* Ag3Li3PAs (P3m1), -0.5% [0001] uniaxial strain: GGA-PBE calculated Eg 0.00 eV